First-principles data

crystal	space group	functional	valence-band spin splitting Δ_v [meV]	spin-splitting parameter α of the valence band [eV Å]	spin splitting of the conduction band [meV]	conduction-band spin-splitting coefficient α [eV Å]
Ba3TiSn2O9	P-3m1	r²SCAN + spin-orbit coupling	0.00	0.00	0.00	0.00